When Ru5Si (P-62m) is calculated with r²SCAN, the root-mean-square Fermi velocity is 3.02 10⁵ m/s, the plasma frequency along a is 4.05 eV, the plasma frequency along b is 4.05 eV and the plasma frequency along c is 4.37 eV.
We ran r²SCAN on CsCl-type RuAl and found that its root-mean-square Fermi velocity is 6.50 10⁵ m/s, its plasma frequency along a is 8.03 eV, its plasma frequency along b is 8.03 eV and its plasma frequency along c is 8.03 eV.